DFT results

Calculations on Ir2USi2 [I4/mmm] with PBEsol yield a formation energy per atom of -0.77 eV per atom.
Calculations on HfSeBr2 [R3m] with r²SCAN yield a formation energy per atom of -1.02 eV per atom.